DFT results

We ran r2SCAN on 6H-perovskite Ba3LuRu2O9 and found that its phonon cut-off frequency ν_max is 785 cm⁻¹, its mean phonon frequency is 295 cm⁻¹, its Debye temperature from the mean phonon frequency is 566 K, its largest frequency gap in the phonon band structure is 57 cm⁻¹, its ZPE is 54.9 meV atom⁻¹ and its specific isochoric heat capacity cv at T = 298 K is 0.328 J/g·K.
We ran r2SCAN on KBPO4F (Cc) and found that its phonon cut-off frequency ν_max is 1300 cm⁻¹, its highest zone-centre LO frequency is 1300 cm⁻¹, its mean phonon frequency is 530 cm⁻¹, its Debye temperature from the mean phonon frequency is 1016 K, its largest frequency gap in the phonon band structure is 144 cm⁻¹ and its ZPE is 98.5 meV atom⁻¹.
When Cu2NiMn3O8 (R-3m) is calculated with r²SCAN+U (remark: may be too low, without LO-TO splitting), the phonon cut-off frequency ν_max is 624 cm⁻¹.
When MgAl2GeN4 (I-42m) is calculated with r2SCAN, the phonon cut-off frequency ν_max is 856 cm⁻¹, the highest zone-centre LO frequency is 856 cm⁻¹, the mean phonon frequency is 489 cm⁻¹, the Debye temperature from the mean phonon frequency is 939 K, the largest frequency gap in the phonon band structure is 34 cm⁻¹ and the ZPE is 91.0 meV atom⁻¹.
We ran r²SCAN+rVV10 on Ag2TeSeS2 (Cc) and found that its phonon cut-off frequency ν_max is 353 cm⁻¹, its highest zone-centre LO frequency is 353 cm⁻¹, its mean phonon frequency is 137 cm⁻¹, its Debye temperature from the mean phonon frequency is 263 K, its largest frequency gap in the phonon band structure is 60 cm⁻¹ and its ZPE is 25.5 meV atom⁻¹.
We ran r2SCAN on InTaS2 (P-6m2) and found that its phonon cut-off frequency ν_max is 396 cm⁻¹, its mean phonon frequency is 207 cm⁻¹, its Debye temperature from the mean phonon frequency is 397 K, its largest frequency gap in the phonon band structure is 104 cm⁻¹, its ZPE is 38.5 meV atom⁻¹ and its specific isochoric heat capacity cv at T = 298 K is 0.249 J/g·K.
When Sc3Al5O12 (Ia-3d) is calculated with r2SCAN, the phonon cut-off frequency ν_max is 927 cm⁻¹, the mean phonon frequency is 450 cm⁻¹, the Debye temperature from the mean phonon frequency is 863 K, the largest frequency gap in the phonon band structure is 50 cm⁻¹, the ZPE is 83.7 meV atom⁻¹ and the specific isochoric heat capacity cv at T = 298 K is 0.735 J/g·K.
When monazite-type LaAsO4 (P21/c) is calculated with r2SCAN, the phonon cut-off frequency ν_max is 914 cm⁻¹, the highest zone-centre LO frequency is 911 cm⁻¹, the mean phonon frequency is 371 cm⁻¹, the Debye temperature from the mean phonon frequency is 712 K, the largest frequency gap in the phonon band structure is 265 cm⁻¹ and the ZPE is 69.0 meV atom⁻¹.
When RbNbO3 (P4mm) is calculated with r2SCAN, the phonon cut-off frequency ν_max is 915 cm⁻¹, the highest zone-centre LO frequency is 914 cm⁻¹, the mean phonon frequency is 316 cm⁻¹, the Debye temperature from the mean phonon frequency is 606 K, the largest frequency gap in the phonon band structure is 66 cm⁻¹ and the ZPE is 58.7 meV atom⁻¹.
We ran r2SCAN on Cr4O2SeS (Pm) and found that its phonon cut-off frequency ν_max is 583 cm⁻¹ and its highest zone-centre LO frequency is 583 cm⁻¹.
When CaMg5S6 (C2/m) is calculated with r2SCAN, the phonon cut-off frequency ν_max is 406 cm⁻¹, the highest zone-centre LO frequency is 406 cm⁻¹, the mean phonon frequency is 221 cm⁻¹, the Debye temperature from the mean phonon frequency is 423 K, the largest frequency gap in the phonon band structure is 0 cm⁻¹ and the ZPE is 41.0 meV atom⁻¹.
We ran r²SCAN+rVV10 on Sr3CaS4 (Cmmm) and found that its phonon cut-off frequency ν_max is 310 cm⁻¹, its highest zone-centre LO frequency is 310 cm⁻¹, its mean phonon frequency is 172 cm⁻¹, its Debye temperature from the mean phonon frequency is 330 K, its largest frequency gap in the phonon band structure is 0 cm⁻¹ and its ZPE is 32.0 meV atom⁻¹.
We ran r2SCAN on Pb2SnO4 (P42/mbc) and found that its phonon cut-off frequency ν_max is 615 cm⁻¹, its mean phonon frequency is 285 cm⁻¹, its Debye temperature from the mean phonon frequency is 546 K, its largest frequency gap in the phonon band structure is 0 cm⁻¹, its ZPE is 53.0 meV atom⁻¹ and its specific isochoric heat capacity cv at T = 298 K is 0.241 J/g·K.
When TlCoCl3 (P63/mmc) is calculated with r²SCAN+U (remark: has imaginary modes; may be too low, without LO-TO splitting), the phonon cut-off frequency ν_max is 283 cm⁻¹.
When Lu2MnSe4 (Fd-3m) is calculated with r²SCAN+rVV10, the phonon cut-off frequency ν_max is 239 cm⁻¹, the highest zone-centre LO frequency is 238 cm⁻¹, the mean phonon frequency is 134 cm⁻¹, the Debye temperature from the mean phonon frequency is 257 K, the largest frequency gap in the phonon band structure is 27 cm⁻¹ and the ZPE is 24.9 meV atom⁻¹.
We ran r²SCAN+rVV10 on Dy(OH)2Cl (P21/m) and found that its phonon cut-off frequency ν_max is 3729 cm⁻¹, its highest zone-centre LO frequency is 3729 cm⁻¹, its mean phonon frequency is 742 cm⁻¹, its Debye temperature from the mean phonon frequency is 1424 K, its largest frequency gap in the phonon band structure is 2834 cm⁻¹ and its ZPE is 138.0 meV atom⁻¹.